Simulation summary

Q: What does DFT-PBE give for cubic Au (gold) in Fm-3m, #225?
A: The density of states within about 0.2 eV of the Fermi level is 0.281 states/eV per atom, the mean Fermi velocity is 13.50 10⁵ m/s, the shear modulus (Hill average) is 20.62 GPa, the Young's modulus (Hill average) is 59.07 GPa, the elastic constant C11 is 162.2 GPa and the elastic constant C12 is 137.9 GPa.
Measurements on it find a shear modulus of 27 GPa (polycrystal, pure, annealed), a Young's modulus of 78 GPa (293 K), a C11 of 196 GPa (single crystal) and a C12 of 162 GPa (cubic, single crystal, 298 K, adiabatic).

Task: estimate the DFT-PBE result for beta-quartz germanium oxide in P6_222, #180.
Answer: mean electron mass 0.38 electron masses

Task: estimate the DFT-PBEsol result for orthorhombic manganese tin sulfide (Mn2SnS4) in Cmmm, #65 (+2.4% (001) biaxial strain) (remark: doubtful).
Answer: density of states within about 0.2 eV of the Fermi level 0.074 states/eV per atom

Q: What does DFT-PBE give for elemental silicon-I?
A: The Poisson's ratio (Hill average) is 0.215, the Vickers hardness (empirical estimate) is 9.464 GPa, the longitudinal speed of sound in a polycrystal is 8.694 km/s, the transverse speed of sound in a polycrystal is 5.241 km/s and the elastic Debye temperature is 631.0 K.
Experiment gives it a Poisson's ratio of 0.22 (diamond, single crystal), a microindentation hardness of 1150 kgf/mm², a longitudinal speed of sound of 9.04 km/s, a transverse speed of sound of 5.35 km/s (298 K, isotropic average from elastic moduli) and a Debye temperature of 650 K (diamond).

Q: What does DFT-PBE give for β-iron monoboride in Pnma, #62?
A: The net moment is 0.6 μB per atom.
Experiment gives FeB (Pnma) a saturation moment per atom of 0.56 μB (FeB type, bulk magnetic measurements).

Q: What does DFT (LDA) give for Cu3Au-type Cu3Pt?
A: The volume is 12 Å³ per atom.

Task: estimate the DFT-PBE result for zinc metagermanate ilmenite (under uniaxial strain of +2% in the [1-100] direction, other dimensions fixed).
Answer: mean distance to the nearest neighbour 1.934 Å, shortest distance from O to its first shell of neighbours 1.903 Å and longest distance from O to its first shell of neighbours 2.040 Å

Q: What does DFT-PBE give for tetragonal AgFOSr in P4/nmm, #129 (at 4 gigapascals)?
A: The lowest optical phonon at the zone centre (negative if imaginary) is -151.4 cm⁻¹.